Crystal & Symmetry & System & Theory & Result \\
\hline
Na3Ca2TaO6 & Fddd & at 300 K & r²SCAN & lattice thermal conductivity along the a axis 4.6 W m-1 K-1; κ_ph ∥ b 4.5 W m-1 K-1; lattice thermal conductivity κ_l in the c direction 4.4 W m-1 K-1 \\
Li2O & Fm-3m & at 300 K & r²SCAN & κ_L 22 W m-1 K-1; k_L (no isotope scattering) 23 W m-1 K-1; κ_lat (grain size 100 nm) 18 W m-1 K-1; thermal diffusivity due to phonons 6.3 mm²/s; isochoric heat capacity per unit volume 3.58 MJ/(m³ K); heat-capacity-weighted mean anharmonic linewidth relative to frequency (%) 2.1 \\
ScLu3O6 & R-3 & at 300 kelvin & r²SCAN & κ_L 13 W m-1 K-1; k_L (no isotope scattering) 13 W m-1 K-1; κ_lat (grain size 100 nm) 5.8 W m-1 K-1; thermal diffusivity due to phonons 5.3 mm²/s; isochoric heat capacity per unit volume 2.46 MJ/(m³ K); heat-capacity-weighted mean anharmonic linewidth relative to frequency (%) 1.4 \\
IrSc3O6 & R-3 & at 300 kelvin & r²SCAN & lattice thermal conductivity along the a axis 12 W m-1 K-1; κ_ph ∥ b 12 W m-1 K-1; lattice thermal conductivity κ_l in the c direction 12 W m-1 K-1 \\
CaAl2S4 (calcium thioaluminate) & Fddd & at 300 kelvin & r²SCAN & κ_L 2.4 W m-1 K-1; k_L (no isotope scattering) 2.5 W m-1 K-1; κ_lat (grain size 100 nm) 1.9 W m-1 K-1; thermal diffusivity due to phonons 1.5 mm²/s; isochoric heat capacity per unit volume 1.63 MJ/(m³ K); heat-capacity-weighted mean anharmonic linewidth relative to frequency (%) 1.6 \\
Co3Ca2O8 & P-1 & at 300 kelvin & r2SCAN+U & lattice thermal conductivity along the a axis 20 W m-1 K-1; κ_ph ∥ b 19 W m-1 K-1; lattice thermal conductivity κ_l in the c direction 15 W m-1 K-1 \\
antiperovskite BiMg3N & - & at 300 kelvin & r²SCAN & κ_L 6.6 W m-1 K-1; k_L (no isotope scattering) 6.8 W m-1 K-1; κ_lat (grain size 100 nm) 4.5 W m-1 K-1; thermal diffusivity due to phonons 3.1 mm²/s; isochoric heat capacity per unit volume 2.14 MJ/(m³ K); heat-capacity-weighted mean anharmonic linewidth relative to frequency (%) 1.9 \\
artroeite (PbAlO2H2F3) & - & at 300 kelvin & r2SCAN+rVV10 & κ_L 2.7 W m-1 K-1; k_L (no isotope scattering) 2.7 W m-1 K-1; κ_lat (grain size 100 nm) 2.0 W m-1 K-1; thermal diffusivity due to phonons 1.1 mm²/s; isochoric heat capacity per unit volume 2.55 MJ/(m³ K); heat-capacity-weighted mean anharmonic linewidth relative to frequency (%) 3.6 \\
BiInNi2Hf2 & I-42d & at 600 kelvin & r²SCAN & lattice thermal conductivity along the a axis 6.3 W m-1 K-1; κ_ph ∥ b 6.3 W m-1 K-1; lattice thermal conductivity κ_l in the c direction 5.8 W m-1 K-1 \\
SnZnCu2Se3S & Cm & at 300 kelvin & r²SCAN & κ_L 6.8 W m-1 K-1; k_L (no isotope scattering) 6.9 W m-1 K-1; κ_lat (grain size 100 nm) 2.7 W m-1 K-1; thermal diffusivity due to phonons 3.9 mm²/s; isochoric heat capacity per unit volume 1.76 MJ/(m³ K); heat-capacity-weighted mean anharmonic linewidth relative to frequency (%) 2.7 \\
RuLa2Ba4SbO12 & C2/m & at 300 kelvin & r²SCAN & lattice thermal conductivity along the a axis 1.5 W m-1 K-1; κ_ph ∥ b 1.4 W m-1 K-1; lattice thermal conductivity κ_l in the c direction 1.4 W m-1 K-1 \\
TiRuIrGa & F-43m & at 600 K & r²SCAN & κ_L 8.0 W m-1 K-1; k_L (no isotope scattering) 8.2 W m-1 K-1; κ_lat (grain size 100 nm) 6.1 W m-1 K-1; thermal diffusivity due to phonons 2.8 mm²/s; isochoric heat capacity per unit volume 2.90 MJ/(m³ K); heat-capacity-weighted mean anharmonic linewidth relative to frequency (%) 0.89 \\